Simulation summary

| Crystal | Functional | N(E) within ~0.2 eV of EF [states/eV per atom] | Spin polarisation near the Fermi level [%] | Maximum site-projected spin moment [μ_B] |
|---|---|---|---|---|
| CsCl-type CoSi | TPSS | 0.725 | -61.38 | 0.668 |